Relaxed structures from a DFT study of these cases:
- Mg on Ga's site with added H near the interface of Al2O3 on GaN(0001)
- Mg on Ga's site near the interface of Al2O3 on GaN(0001)

They can include metastable forms and reference structures, such as a clean host or a free molecule. Learned potentials proposed many of the starting structures, and made any amorphous part.

A periodic cell (Al52Ga74H4MgN75O79, net moment 1 μB), relaxed in HSE06:
285
Lattice="11.4785 0 0 -0.4415 11.47 0 -0.3313 -0.3754 23.6772" pbc="T T T"
N 7.861 5.505 0.042
N 0.793 10.096 0.035
N 8.738 2.465 0.112
N 2.527 4.012 0.069
N 10.953 4.792 0.119
N 6.532 0.181 0.226
N 0.332 1.698 0.186
N 4.746 6.274 0.169
N 1.682 7.073 0.249
N 6.961 8.562 0.153
N 3.906 9.372 0.189
N 10.045 7.842 0.287
N 9.152 10.898 0.276
Ga 5.155 1.494 0.669
Ga 2.155 2.205 0.689
Ga 7.351 3.748 0.67
Ga 4.306 4.48 0.747
Ga 2.544 10.636 0.736
Ga 8.291 0.739 0.839
Ga 10.471 3.02 0.763
Ga 1.224 5.253 0.789
Ga 9.575 6.013 0.794
Ga 6.551 6.759 0.771
Ga 3.478 7.582 0.815
Ga 0.34 8.366 0.829
Ga 5.667 9.839 0.823
Ga 10.962 11.349 0.788
Ga 8.681 9.091 0.875
N 5.168 1.464 2.655
N 2.098 2.226 2.658
N 10.482 2.997 2.71
N 7.374 3.751 2.666
N 4.291 4.512 2.708
N 1.214 5.286 2.73
N 9.594 6.036 2.741
N 6.511 6.806 2.728
N 3.421 7.582 2.749
N 2.525 10.641 2.7
N 10.935 11.397 2.73
N 8.263 0.713 2.764
N 0.339 8.35 2.761
N 8.703 9.107 2.796
N 5.63 9.875 2.756
Ga 3.414 0.959 3.325
Ga 0.337 1.727 3.334
Ga 5.619 3.237 3.328
Ga 2.532 4.002 3.35
Ga 6.483 0.204 3.359
Ga 8.704 2.507 3.35
Ga 10.927 4.777 3.37
Ga 7.822 5.52 3.352
Ga 4.744 6.294 3.357
Ga 1.658 7.064 3.387
Ga 10.04 7.822 3.374
Ga 6.933 8.588 3.397
Ga 3.852 9.374 3.363
Ga 0.778 10.132 3.386
Ga 9.152 10.904 3.371
N 6.472 0.205 5.307
N 3.394 0.966 5.281
N 0.32 1.74 5.288
N 8.701 2.502 5.302
N 5.608 3.25 5.288
N 2.513 4.019 5.306
N 10.917 4.789 5.317
N 7.816 5.544 5.302
N 4.727 6.32 5.31
N 1.638 7.073 5.333
N 10.032 7.834 5.32
N 6.924 8.614 5.337
N 3.835 9.38 5.313
N 0.75 10.136 5.332
N 9.134 10.909 5.315
Ga 11.341 -0.039 5.914
Ga 8.239 0.716 5.93
Ga 5.147 1.476 5.946
Ga 2.083 2.237 5.945
Ga 10.467 3.01 5.937
Ga 7.369 3.768 5.94
Ga 4.285 4.531 5.924
Ga 6.498 6.821 5.948
Ga 8.707 9.111 5.942
Ga 2.519 10.66 5.941
Ga 1.195 5.294 5.982
Ga 9.579 6.052 5.953
Ga 3.399 7.597 5.961
Ga 0.311 8.342 5.969
Ga 5.594 9.894 5.965
N 11.308 -0.007 7.865
N 8.214 0.717 7.88
N 5.114 1.482 7.896
N 2.076 2.244 7.903
N 10.455 3.022 7.889
N 7.362 3.771 7.888
N 4.279 4.55 7.867
N 1.181 5.303 7.947
N 9.566 6.054 7.893
N 6.503 6.843 7.89
N 3.385 7.615 7.909
N 0.302 8.351 7.929
N 8.71 9.113 7.88
N 5.57 9.911 7.92
N 2.491 10.669 7.893
Ga 0.305 1.773 8.509
Ga 8.69 2.491 8.51
Ga 5.588 3.264 8.502
Ga 2.536 4.028 8.536
Ga 7.808 5.556 8.547
Ga 4.73 6.339 8.495
Ga 6.934 8.645 8.51
Ga 0.713 10.161 8.464
Ga 9.094 10.905 8.476
Ga 6.446 0.237 8.555
Ga 3.367 0.955 8.594
Ga 10.871 4.802 8.566
Ga 1.638 7.098 8.62
Ga 10.013 7.819 8.592
Ga 3.793 9.4 8.571
N 8.701 2.479 10.448
N 5.584 3.265 10.432
N 4.767 6.354 10.416
N 6.945 8.707 10.44
N 9.137 10.909 10.424
N 6.421 0.281 10.513
N 0.307 1.747 10.491
N 2.576 4.004 10.494
N 10.853 4.781 10.541
N 7.775 5.53 10.509
N 9.965 7.76 10.498
N 3.742 9.428 10.531
N 3.329 0.923 10.56
N 1.696 7.044 10.563
Ga -0.104 -0.094 10.785
Ga 7.348 3.73 11.042
Ga 1.205 5.261 11.018
Ga 5.579 9.94 11.046
Ga 8.232 0.703 11.136
Ga 10.426 2.984 11.111
Ga 4.351 4.59 11.068
Ga 6.503 6.896 11.051
Ga 3.447 7.598 11.11
Ga 8.766 9.124 11.084
Ga 5.074 1.553 11.189
Ga 2.078 2.253 11.165
Ga 9.496 6.05 11.241
Ga 2.482 10.665 11.405
Mg 0.247 8.184 11.484
N 0.575 10.22 11.751
H 8.335 0.617 12.672
O 6.669 7.377 12.817
O 7.306 3.342 12.865
O 4.788 4.784 12.912
O 1.108 4.988 12.853
O 3.943 7.505 12.902
O 9.195 8.963 12.917
O 5.447 9.944 12.882
O 4.706 2.01 12.971
O 1.829 2.416 13.007
O 10.389 2.983 13.049
O 9.073 6.126 13.146
O 0.124 10.487 13.135
O 2.736 10.875 13.257
O 0.259 7.747 13.411
Al 8.228 7.682 13.641
Al 5.614 3.326 13.759
Al 0.521 3.529 13.777
Al 5.396 8.321 13.804
Al 8.727 2.886 13.874
Al 4.08 6.064 13.926
Al 0.886 6.275 14.036
Al 4.342 10.792 13.976
Al 10.694 9.065 14.186
Al 2.922 2.387 14.444
Al 1.311 11.125 14.47
O 8.678 1.305 14.731
O 2.507 6.131 14.792
O 7.055 8.588 14.846
O -0.275 5.15 14.866
Al 9.365 5.712 14.924
O 5.547 0.484 15.01
O 4.158 3.597 15.02
O 4.394 9.362 15.017
O 0.438 0.752 15.099
O 5.17 6.829 15.051
O 9.663 7.605 15.149
O 6.678 2.961 15.228
O 8.975 3.998 15.173
O 9.534 10.225 15.204
O 3.028 0.812 15.341
O 1.408 3.11 15.319
Al 10.181 0.492 15.352
O 0.808 9.64 15.37
Al 7.054 1.162 15.586
O 7.578 5.92 15.721
Al 8.045 9.614 15.925
Al 6.563 7.311 16.138
Al 7.489 4.197 16.306
Al 4.515 0.845 16.524
Al 2.481 6.464 16.525
O 7.304 11.065 16.521
Al 0.701 1.953 16.596
Al 4.37 3.941 16.748
Al -0.118 5.054 16.656
Al 4.132 9.129 16.697
O 10.388 1.458 16.797
O 0.788 6.511 16.844
O 2.663 8.175 16.89
O 9.776 5.799 16.996
Al 1.027 9.011 16.968
Al 9.636 7.577 17.066
O 8.007 8.282 17.104
O 6.191 1.402 17.201
O 3.873 2.362 17.345
O 5.948 4.492 17.391
O 3.252 5.186 17.45
O 5.379 8.018 17.372
O 0.069 3.546 17.516
O 10.8 8.852 17.48
O 4.007 10.735 17.467
O 8.545 3.789 17.78
Al 9.608 2.429 18.006
Al 7.192 0.318 18.052
O 1.525 1.352 18.099
O 1.589 9.814 18.519
O 8.545 1.144 18.715
Al 9.089 5.321 18.714
Al 3.362 2.318 19.027
O 9.708 7.188 19.032
Al 5.098 7.659 19.084
Al 10.294 9.289 19.146
Al 1.556 -0.04 19.201
Al 5.917 4.628 19.212
O 5.937 10.772 19.24
O -0.608 11.001 19.322
Al 0.34 3.444 19.384
O 2.165 3.65 19.389
Al 2.949 5.304 19.389
O 4.669 5.997 19.439
O 3.776 8.796 19.447
O 8.706 10.104 19.381
Al 4.115 10.637 19.366
O 10.589 2.178 19.492
O 10.736 4.936 19.466
O 1.684 6.626 19.462
O 3.417 0.587 19.607
Al 9.887 0.487 19.684
O 4.842 3.271 19.708
O 7.559 5.185 19.716
Al 1.969 8.423 19.687
Al -0.186 6.647 19.837
Al 7.134 9.67 19.874
O 6.519 8.081 19.957
O 0.129 8.479 20.111
O 1.599 -0.292 21.138
O 0.543 3.606 21.317
O 3.059 5.133 21.308
O 3.996 10.617 21.329
O 9.327 0.631 21.409
O 6.74 2.085 21.36
O 3.415 2.276 21.542
O 5.821 4.777 21.548
O 2.055 8.641 21.491
Al 5.256 2.946 21.578
O 8.97 3.851 21.589
O 10.787 6.306 21.569
O 7.248 9.755 21.641
Al 3.176 0.448 21.674
Al 7.614 5.129 21.662
O 8.029 6.917 21.736
O 10.033 9.263 21.741
O 4.84 7.64 21.751
Al 0.487 9.59 21.769
Al 8.353 2.133 21.906
Al 2.245 3.636 21.854
Al 10.616 4.509 21.913
Al 6.641 8.065 21.898
Al 4.49 5.895 21.987
Al 3.68 9.003 22.015
Al 9.636 7.525 22.14
Al 8.769 10.477 22.136
H -0.023 1.305 22.844
H 6.232 -0.226 22.884
H 1.349 6.728 22.908
N 3.091 0.519 23.648
N 5.256 2.875 23.651

A periodic cell (Al52Ga74H4MgN75O79, net moment 1 μB), relaxed in HSE06:
285
Lattice="11.4785 0 0 -0.4415 11.47 0 -0.3313 -0.3754 23.6772" pbc="T T T"
N 7.863 5.502 0.042
N 0.794 10.093 0.036
N 8.743 2.461 0.114
N 2.527 4.009 0.079
N 10.956 4.789 0.125
N 6.541 0.178 0.232
N 0.338 1.693 0.193
N 4.748 6.27 0.167
N 6.964 8.559 0.15
N 3.906 9.37 0.185
N 1.685 7.068 0.253
N 10.047 7.836 0.287
N 9.156 10.892 0.279
Ga 5.161 1.488 0.672
Ga 2.159 2.199 0.701
Ga 7.357 3.742 0.673
Ga 4.312 4.476 0.749
Ga 2.546 10.632 0.739
Ga 8.302 0.735 0.848
Ga 10.477 3.014 0.77
Ga 1.226 5.249 0.799
Ga 9.578 6.009 0.8
Ga 6.556 6.755 0.768
Ga 3.482 7.579 0.816
Ga 0.343 8.362 0.83
Ga 5.67 9.834 0.823
Ga 10.966 11.343 0.794
Ga 8.687 9.087 0.879
N 5.189 1.453 2.662
N 2.115 2.213 2.67
N 10.505 2.982 2.72
N 7.399 3.738 2.673
N 4.309 4.5 2.711
N 1.23 5.274 2.741
N 9.615 6.025 2.749
N 6.533 6.797 2.728
N 2.543 10.633 2.704
N 10.957 11.384 2.736
N 8.292 0.701 2.774
N 3.44 7.573 2.752
N 0.356 8.341 2.764
N 8.726 9.099 2.802
N 5.653 9.865 2.758
Ga 3.435 0.948 3.337
Ga 5.643 3.227 3.329
Ga 6.512 0.195 3.363
Ga 0.357 1.708 3.354
Ga 8.729 2.494 3.366
Ga 2.551 3.987 3.357
Ga 10.944 4.759 3.382
Ga 7.843 5.509 3.356
Ga 4.766 6.283 3.354
Ga 1.675 7.055 3.389
Ga 10.062 7.812 3.385
Ga 6.96 8.578 3.4
Ga 3.873 9.368 3.364
Ga 0.799 10.122 3.396
Ga 9.182 10.893 3.392
N 6.523 0.195 5.312
N 3.429 0.953 5.295
N 0.352 1.706 5.311
N 8.744 2.482 5.323
N 5.646 3.238 5.29
N 2.543 3.997 5.316
N 10.945 4.76 5.334
N 7.851 5.529 5.308
N 4.763 6.302 5.308
N 1.668 7.055 5.337
N 10.067 7.818 5.334
N 6.972 8.598 5.342
N 3.874 9.37 5.313
N 0.79 10.118 5.339
N 9.189 10.892 5.338
Ga 5.192 1.461 5.942
Ga 7.41 3.75 5.946
Ga 4.317 4.512 5.922
Ga 6.535 6.807 5.946
Ga 3.437 7.583 5.941
Ga -0.084 -0.071 5.982
Ga 8.294 0.692 5.956
Ga 2.107 2.215 5.968
Ga 10.513 2.975 5.973
Ga 1.226 5.273 5.979
Ga 9.614 6.035 5.961
Ga 0.347 8.335 5.983
Ga 8.752 9.102 5.968
Ga 5.641 9.882 5.951
Ga 2.553 10.644 5.961
N -0.07 -0.076 7.933
N 8.301 0.682 7.91
N 5.184 1.469 7.889
N 2.1 2.22 7.931
N 10.523 2.966 7.935
N 7.417 3.754 7.895
N 4.314 4.529 7.868
N 1.217 5.274 7.949
N 9.61 6.031 7.906
N 6.545 6.828 7.892
N 3.435 7.595 7.89
N 0.353 8.33 7.936
N 8.773 9.104 7.915
N 5.643 9.897 7.899
N 2.552 10.652 7.903
Ga 6.519 0.219 8.547
Ga 8.741 2.467 8.531
Ga 5.638 3.253 8.496
Ga 2.569 4 8.539
Ga 4.771 6.318 8.479
Ga 6.989 8.633 8.509
Ga 3.873 9.387 8.527
Ga 3.431 0.953 8.572
Ga 0.353 1.684 8.623
Ga 10.905 4.763 8.572
Ga 7.848 5.541 8.552
Ga 1.683 7.073 8.557
Ga 10.07 7.796 8.602
Ga 0.808 10.112 8.605
Ga 9.204 10.889 8.569
N 5.63 3.282 10.422
N 4.784 6.339 10.407
N 6.99 8.688 10.442
N 6.499 0.271 10.497
N 3.419 0.979 10.526
N 8.739 2.472 10.468
N 2.595 4.01 10.505
N 10.866 4.757 10.55
N 7.8 5.538 10.514
N 1.773 6.997 10.518
N 10.028 7.744 10.52
N 3.869 9.411 10.472
N 0.853 10.114 10.519
N 9.23 10.896 10.52
N 0.347 1.665 10.623
Ga 1.193 5.233 11.027
Ga 10.467 2.946 11.143
Ga 7.39 3.732 11.051
Ga 4.376 4.577 11.074
Ga 6.525 6.896 11.066
Ga 3.514 7.637 11.092
Ga 8.787 9.115 11.09
Ga 5.645 9.95 11.061
Ga 8.294 0.688 11.159
Ga 5.161 1.549 11.162
Ga 2.12 2.238 11.207
Ga 2.546 10.667 11.186
Ga 9.523 6.05 11.268
Ga -0.488 11.281 11.275
Mg 0.305 8.344 11.45
H 8.338 0.652 12.699
O 6.599 7.402 12.829
O 4.81 1.947 12.932
O 7.31 3.378 12.872
O 4.758 4.782 12.92
O 1.08 5.04 12.855
O 3.892 7.515 12.887
O 9.1 8.958 12.924
O 5.345 9.995 12.877
O 1.837 2.478 13.047
O 10.38 3.006 13.077
O 9.024 6.13 13.14
O -0.207 10.649 13.063
O 2.571 10.859 13.085
O 0.22 7.827 13.35
Al 5.597 3.31 13.747
Al 8.158 7.679 13.668
Al 0.49 3.59 13.8
Al 5.313 8.383 13.81
Al 8.711 2.9 13.885
Al 4.032 6.078 13.92
Al 4.173 10.88 13.931
Al 0.832 6.351 14.014
Al 10.594 9.176 14.107
Al 1.131 11.152 14.3
Al 2.825 2.413 14.541
O 8.639 1.325 14.746
O -0.312 5.19 14.845
O 2.449 6.169 14.781
Al 9.318 5.729 14.921
O 6.973 8.619 14.856
O 5.51 0.469 15.009
O 4.118 3.586 15.008
O 4.254 9.414 14.971
O 0.387 0.812 15.114
O 5.096 6.868 15.05
O 9.598 7.61 15.129
O 3.014 0.765 15.234
O 6.644 2.97 15.226
O 8.955 4.01 15.187
O 9.452 10.237 15.22
O 0.72 9.688 15.279
Al 10.13 0.498 15.356
O 1.344 3.149 15.37
Al 7.007 1.165 15.583
O 7.515 5.929 15.685
Al 7.971 9.63 15.943
Al 6.503 7.321 16.128
Al 7.455 4.207 16.302
Al 4.481 0.835 16.499
Al 2.421 6.474 16.525
O 7.252 11.086 16.541
Al 0.616 1.953 16.623
Al -0.179 5.034 16.641
Al 4.345 3.948 16.737
Al 4.059 9.147 16.658
O 10.327 1.412 16.839
O 0.747 6.451 16.888
O 2.572 8.206 16.85
Al 0.978 9.118 16.907
O 9.722 5.812 16.977
Al 9.602 7.595 17.038
O 7.958 8.277 17.099
O 6.139 1.42 17.199
O 3.813 2.36 17.3
O 5.919 4.502 17.385
O 3.238 5.205 17.432
O 5.315 8.044 17.35
O 10.772 8.875 17.446
O -0.041 3.524 17.517
O 3.962 10.743 17.456
O 8.505 3.801 17.781
Al 9.576 2.447 18.021
Al 7.147 0.355 18.064
O 1.489 1.372 18.104
O 1.552 9.852 18.491
O 8.496 1.173 18.745
Al 9.059 5.339 18.704
Al 3.315 2.325 18.992
O 9.691 7.21 19.011
Al 5.064 7.677 19.068
Al 10.268 9.294 19.125
Al 1.522 -0.021 19.21
Al 5.89 4.637 19.209
O 5.9 10.788 19.24
O -0.637 11.009 19.322
Al 0.304 3.454 19.392
O 2.129 3.666 19.356
Al 2.926 5.313 19.379
O 4.646 6.011 19.432
O 3.739 8.809 19.429
O 8.678 10.112 19.366
Al 4.08 10.649 19.352
O 10.557 2.183 19.512
O 10.708 4.949 19.454
O 1.67 6.638 19.46
O 3.386 0.604 19.6
Al 9.852 0.491 19.68
O 4.806 3.276 19.686
O 7.534 5.197 19.712
Al 1.936 8.441 19.658
Al -0.201 6.658 19.816
O 6.487 8.097 19.943
Al 7.105 9.687 19.867
O 0.109 8.492 20.087
O 1.577 -0.279 21.14
O 0.534 3.62 21.316
O 3.045 5.132 21.303
O 3.97 10.623 21.319
O 9.308 0.627 21.412
O 6.731 2.1 21.355
O 5.804 4.777 21.538
O 2.034 8.652 21.474
O 3.402 2.284 21.551
Al 5.239 2.947 21.569
O 8.962 3.858 21.589
O 10.776 6.313 21.557
O 7.236 9.757 21.636
Al 3.16 0.456 21.676
Al 7.602 5.13 21.656
O 8.016 6.921 21.728
O 4.825 7.645 21.747
O 10.024 9.261 21.742
Al 0.472 9.595 21.766
Al 8.345 2.135 21.904
Al 2.233 3.642 21.867
Al 10.606 4.518 21.919
Al 6.627 8.069 21.89
Al 4.476 5.898 21.981
Al 3.66 9.007 22.007
Al 9.626 7.524 22.139
Al 8.76 10.474 22.137
H 6.245 -0.227 22.89
H -0.015 1.299 22.851
H 1.35 6.72 22.912
N 3.093 0.517 23.652
N 5.259 2.871 23.655

A periodic cell (Al52Ga74H5MgN75O79), relaxed in r2SCAN:
286
Lattice="11.4785 0 0 -0.4415 11.47 0 -0.3313 -0.3754 23.6772" pbc="T T T"
N 7.851 5.493 0.03
N 0.788 10.084 0.032
N 8.731 2.456 0.106
N 2.52 4.004 0.067
N 10.944 4.782 0.122
N 6.955 8.549 0.148
N 6.533 0.169 0.223
N 0.329 1.686 0.183
N 4.74 6.259 0.174
N 1.677 7.059 0.246
N 3.898 9.359 0.186
N 10.034 7.83 0.293
N 9.147 10.887 0.283
Ga 5.153 1.48 0.667
Ga 2.15 2.194 0.695
Ga 7.345 3.735 0.672
Ga 2.539 10.623 0.741
Ga 8.292 0.731 0.847
Ga 10.467 3.005 0.767
Ga 4.304 4.461 0.75
Ga 1.218 5.24 0.796
Ga 9.565 6 0.802
Ga 6.549 6.746 0.774
Ga 3.473 7.569 0.82
Ga 0.335 8.353 0.831
Ga 5.662 9.825 0.823
Ga 10.961 11.335 0.794
Ga 8.675 9.082 0.886
N 5.18 1.442 2.653
N 2.107 2.203 2.662
N 10.495 2.971 2.713
N 7.388 3.728 2.666
N 4.302 4.486 2.707
N 1.223 5.261 2.734
N 9.605 6.012 2.747
N 6.526 6.784 2.727
N 2.536 10.622 2.7
N 10.95 11.374 2.731
N 8.282 0.694 2.769
N 3.432 7.56 2.751
N 0.349 8.328 2.76
N 8.717 9.089 2.802
N 5.645 9.854 2.756
Ga 3.426 0.937 3.334
Ga 5.635 3.214 3.33
Ga 6.503 0.186 3.36
Ga 0.348 1.698 3.351
Ga 8.72 2.486 3.366
Ga 2.543 3.976 3.358
Ga 10.937 4.748 3.382
Ga 7.834 5.496 3.361
Ga 4.758 6.269 3.356
Ga 1.667 7.042 3.389
Ga 10.053 7.801 3.387
Ga 6.952 8.565 3.4
Ga 3.864 9.355 3.365
Ga 0.79 10.11 3.396
Ga 9.174 10.884 3.389
N 6.516 0.183 5.306
N 3.421 0.937 5.291
N 0.343 1.696 5.304
N 8.735 2.472 5.319
N 5.64 3.223 5.289
N 2.538 3.983 5.313
N 10.939 4.748 5.33
N 7.843 5.511 5.308
N 4.758 6.284 5.305
N 1.66 7.039 5.33
N 10.058 7.804 5.33
N 6.965 8.581 5.336
N 3.864 9.352 5.311
N 0.779 10.103 5.334
N 9.179 10.88 5.329
Ga 5.183 1.447 5.939
Ga 4.312 4.497 5.927
Ga 3.428 7.559 5.942
Ga 5.636 9.865 5.939
Ga 11.384 -0.083 5.974
Ga 8.29 0.681 5.951
Ga 2.099 2.201 5.965
Ga 10.505 2.965 5.973
Ga 7.402 3.736 5.955
Ga 1.22 5.26 5.983
Ga 9.606 6.021 5.963
Ga 6.528 6.792 5.95
Ga 0.339 8.315 5.986
Ga 8.745 9.091 5.967
Ga 2.542 10.627 5.959
N -0.085 -0.085 7.918
N 8.299 0.674 7.899
N 5.176 1.45 7.886
N 2.093 2.201 7.927
N 10.513 2.955 7.932
N 7.405 3.736 7.907
N 4.314 4.506 7.874
N 1.213 5.258 7.944
N 9.6 6.013 7.904
N 6.543 6.811 7.894
N 3.431 7.563 7.884
N 0.341 8.308 7.927
N 8.764 9.096 7.908
N 5.643 9.88 7.879
N 2.538 10.628 7.903
Ga 6.523 0.197 8.523
Ga 8.736 2.453 8.539
Ga 5.63 3.229 8.511
Ga 2.562 3.985 8.535
Ga 4.771 6.298 8.489
Ga 6.985 8.617 8.508
Ga 3.878 9.352 8.49
Ga 3.422 0.934 8.552
Ga 0.339 1.669 8.613
Ga 10.903 4.754 8.572
Ga 7.843 5.526 8.563
Ga 1.673 7.057 8.591
Ga 10.057 7.783 8.597
Ga 0.772 10.088 8.586
Ga 9.197 10.879 8.569
N 4.807 6.308 10.421
N 6.981 8.678 10.441
N 3.884 9.366 10.431
N 6.515 0.246 10.46
N 3.415 0.938 10.534
N 8.736 2.456 10.479
N 5.618 3.233 10.455
N 2.599 3.969 10.498
N 10.875 4.754 10.547
N 7.797 5.514 10.53
N 1.745 7 10.53
N 9.992 7.74 10.506
N 0.801 10.101 10.505
N 9.226 10.894 10.521
N 0.333 1.658 10.611
Ga 1.229 5.239 10.993
Ga 3.487 7.575 11.033
Ga 5.643 9.937 11.042
Ga 2.533 10.599 11
Ga 5.18 1.478 11.126
Ga 10.471 2.949 11.127
Ga 7.384 3.711 11.057
Ga 4.368 4.554 11.061
Ga 6.527 6.884 11.068
Ga 8.785 9.104 11.071
Ga 8.296 0.666 11.17
Ga 2.106 2.22 11.162
Ga 9.527 6.043 11.247
Mg 0.325 8.257 11.335
Ga -0.487 11.28 11.276
H 8.303 0.62 12.707
O 1.083 5.022 12.831
O 6.571 7.439 12.837
O 7.285 3.315 12.882
O 4.748 4.719 12.94
O 3.882 7.603 12.865
O 9.098 8.99 12.922
O 5.357 10.121 12.861
O 4.898 1.648 12.987
O 1.84 2.438 13.016
O 2.598 10.523 13.028
O 10.391 3.005 13.082
O 9.014 6.15 13.135
O -0.194 10.722 13.116
H 2.676 9.568 13.225
O 0.23 7.844 13.298
Al 8.146 7.709 13.65
Al 5.595 3.197 13.755
Al 0.504 3.592 13.774
Al 5.305 8.51 13.789
Al 8.73 2.912 13.881
Al 4.081 6.131 13.852
Al 4.239 11.173 13.908
Al 0.854 6.364 13.955
Al 10.589 9.172 14.081
Al 1.07 11.127 14.409
Al 2.788 2.355 14.518
O 2.486 6.161 14.709
O 8.677 1.355 14.775
O -0.277 5.227 14.854
Al 9.344 5.758 14.897
O 6.962 8.686 14.851
O 4.252 9.561 14.923
O 3.076 0.635 14.972
O 4.132 3.439 14.984
O 5.069 6.934 15.05
O 9.593 7.64 15.116
O 5.604 0.516 15.155
O 8.943 4.056 15.163
O 9.463 10.27 15.234
O 0.425 0.775 15.287
O 6.655 2.982 15.256
O 1.358 3.116 15.339
O 0.726 9.598 15.273
Al 10.146 0.527 15.43
Al 7.098 1.23 15.678
O 7.517 5.981 15.703
Al 7.971 9.681 15.945
Al 6.494 7.373 16.114
Al 7.447 4.258 16.285
Al 2.509 6.517 16.437
Al 4.626 0.861 16.617
Al 4.1 9.22 16.607
O 7.323 11.147 16.615
Al 0.612 2.044 16.685
Al 4.325 3.925 16.698
Al -0.11 5.178 16.651
O 0.788 6.681 16.761
O 2.678 8.222 16.806
O 10.303 1.562 16.855
Al 0.967 8.912 16.882
O 9.762 5.864 16.986
Al 9.566 7.637 17.019
O 7.941 8.325 17.098
O 6.218 1.491 17.318
O 3.801 2.325 17.282
O 5.337 8.113 17.338
O 5.889 4.508 17.352
O 3.194 5.183 17.361
O 10.738 8.888 17.442
O 0.117 3.671 17.516
O 4.006 10.771 17.491
O 8.497 3.86 17.77
O 1.513 1.403 18.133
Al 9.498 2.484 18.084
Al 7.184 0.361 18.152
O 1.543 9.794 18.449
Al 9.045 5.395 18.71
O 8.502 1.21 18.838
Al 3.283 2.308 18.991
O 9.657 7.238 19.039
Al 5.063 7.687 19.04
Al 10.266 9.313 19.116
Al 1.547 -0.057 19.171
Al 5.871 4.636 19.181
O 5.918 10.774 19.281
O -0.624 11.029 19.287
Al 0.318 3.515 19.387
O 2.146 3.684 19.364
Al 2.916 5.328 19.364
O 4.626 6.015 19.367
O 1.639 6.637 19.419
O 3.742 8.807 19.448
O 8.682 10.14 19.361
Al 4.103 10.636 19.395
O 10.582 2.232 19.491
O 10.685 4.982 19.461
O 3.394 0.579 19.593
Al 9.898 0.522 19.708
O 4.801 3.263 19.661
O 7.51 5.21 19.7
Al 1.935 8.439 19.657
Al -0.229 6.683 19.846
O 6.489 8.072 19.932
Al 7.128 9.653 19.866
O 0.101 8.505 20.09
O 1.579 -0.305 21.121
O 6.726 2.081 21.334
O 0.53 3.649 21.305
O 3.035 5.153 21.292
O 3.972 10.615 21.337
O 9.343 0.636 21.429
O 3.387 2.28 21.528
Al 5.233 2.935 21.55
O 5.786 4.771 21.521
O 2.031 8.626 21.476
O 8.951 3.856 21.571
Al 7.585 5.128 21.649
O 10.774 6.324 21.576
O 7.244 9.742 21.633
Al 3.149 0.448 21.68
O 8.011 6.913 21.724
O 4.824 7.631 21.744
O 10.016 9.263 21.741
Al 0.469 9.58 21.77
Al 8.339 2.133 21.901
Al 2.23 3.651 21.856
Al 10.594 4.522 21.924
Al 6.621 8.058 21.894
Al 4.466 5.892 21.998
Al 3.656 8.99 22.012
Al 8.758 10.477 22.146
Al 9.611 7.529 22.15
H -0.029 1.289 22.839
H 6.236 -0.236 22.879
H 1.345 6.713 22.903
N 3.083 0.508 23.643
N 5.25 2.861 23.636
